Formula & Case & Method & Remark & Result \\
\hline
fluorine atom adsorbed on the Si/Ti termination of Ti5Si3(0001) & most favorable site of the most weakly adsorbed atom at a surface coverage of 10.4 F atoms per nm² (5 per supercell), the rest left on the surface & rev-vdW-DF2 & metastable, as a structure with one of the layer's atoms under the surface lies lower & lowest of the three F normal-mode frequencies in a rigid host 155 cm⁻¹; ν_mid(F) (middle of 3 modes, fixed host) 240 cm⁻¹; frozen-host frequency of the hardest of the three vibrational modes of the fluorine atom 526 cm⁻¹ \\
transition state for F diffusion into W(110) & end states: most stable surface site and most stable subsurface site down to 2.15 Å, moving atom: the most weakly adsorbed of 6 F per cell (10.5 nm⁻²), others remain adsorbed & rev-vdW-DF2 & the saddle leads to a state with another adatom moved & vibrational wavenumber of F in the frozen host (lower of two modes normal to the path) 409 cm⁻¹; vibrational wavenumber of F in the frozen host (upper of two modes normal to the path) 551 cm⁻¹ \\
F at a subsurface interstitial site of the CsCl-structured RuSi(110) surface terminated by both Ru and Si & F coverage 9.6 atoms/nm² (7 per cell), most weakly bound atom at its most stable subsurface site within 2.15 Å of the surface, the rest staying adsorbed & rev-vdW-DF2 & a host atom moved far off its site; metastable, as a structure with a displaced host atom lies over 1 eV lower & lowest of the three F normal-mode frequencies in a rigid host 251 cm⁻¹; ν_mid(F) (middle of 3 modes, fixed host) 277 cm⁻¹; frozen-host frequency of the hardest of the three vibrational modes of the fluorine atom 588 cm⁻¹ \\
F at a subsurface interstitial site of Nb(110) & most stable subsurface site at depths of 2.15 to 4.3 Å, 1.6 F per nm² & rev-vdW-DF2 & - & lowest of the three F normal-mode frequencies in a rigid host 203 cm⁻¹; ν_mid(F) (middle of 3 modes, fixed host) 218 cm⁻¹; frozen-host frequency of the hardest of the three vibrational modes of the fluorine atom 536 cm⁻¹ \\
fluorine atom adsorbed on the Co/Si termination of CoSi(100) & 1.3 F atoms per nm², energetically preferred site & rev-vdW-DF2 & - & lowest of the three F normal-mode frequencies in a rigid host 107 cm⁻¹; ν_mid(F) (middle of 3 modes, fixed host) 125 cm⁻¹; frozen-host frequency of the hardest of the three vibrational modes of the fluorine atom 574 cm⁻¹ \\
inward-diffusion transition state of F at the Si-terminated tetragonal MoSi2(112) surface & end states: most stable surface site and most stable subsurface site down to 2.15 Å, moving atom: the most weakly adsorbed of 4 F per cell (4.8 nm⁻²), others remain adsorbed & rev-vdW-DF2 & the highest saddle may be that of a move along the surface; the saddle leads to a state with a displaced host atom & vibrational wavenumber of F in the frozen host (lower of two modes normal to the path) 53 cm⁻¹; vibrational wavenumber of F in the frozen host (upper of two modes normal to the path) 418 cm⁻¹ \\
subsurface F_i beneath Al/Co-terminated CoAl(110) & F coverage 4.4 atoms/nm² (3 per cell), most weakly bound atom at its most stable site 2.15–4.3 Å below the surface, the rest staying adsorbed & rev-vdW-DF2 & metastable, as a structure with a displaced host atom lies over 1 eV lower & lowest of the three F normal-mode frequencies in a rigid host 206 cm⁻¹; ν_mid(F) (middle of 3 modes, fixed host) 239 cm⁻¹; frozen-host frequency of the hardest of the three vibrational modes of the fluorine atom 550 cm⁻¹ \\
subsurface F interstitial in Si-terminated C49-TiSi2(021) & axes a < c < b, the most weakly bound atom of an adsorbed layer of 4.9 F atoms/nm² (4 per cell), with the others left on the surface, most stable site up to 2.37 Å deep & rev-vdW-DF2 & the real surface would probably be partly covered by its own adatoms; metastable, as a structure with a displaced host atom lies over 1 eV lower & lowest of the three F normal-mode frequencies in a rigid host 203 cm⁻¹; ν_mid(F) (middle of 3 modes, fixed host) 236 cm⁻¹; frozen-host frequency of the hardest of the three vibrational modes of the fluorine atom 470 cm⁻¹ \\
F at a subsurface interstitial site of Cu(100) & F coverage 5.1 atoms/nm² (3 per cell), most weakly bound atom at its most stable site 2.15–4.3 Å below the surface, the rest staying adsorbed & rev-vdW-DF2 & metastable, as a structure with another adatom moved lies lower & lowest of the three F normal-mode frequencies in a rigid host 201 cm⁻¹; ν_mid(F) (middle of 3 modes, fixed host) 222 cm⁻¹; frozen-host frequency of the hardest of the three vibrational modes of the fluorine atom 372 cm⁻¹ \\